Computed values

With optB88-vdW, we obtain for Cu2AuBiSe4 (I-42m, no. 121) (remark: doubtful: it includes the strain energy of another functional's geometry) a mixing enthalpy with respect to I-42m Cu3BiSe4 and I-42m Au3BiSe4 of 5.818 meV atom⁻¹.